Calculated properties

According to PBE+U, Sr4IrMnO8 in P4/mmm has an energy of formation of -2.53 eV per atom.